First-principles data

1. Ga2Al4Sb3As3 [Pmm2]: HSE06 hybrid DFT theoretical lowest direct bandgap 1.433 eV
2. K6Hg3O [C2/m]: r2SCAN meta-GGA volume 37.1 Å3/atom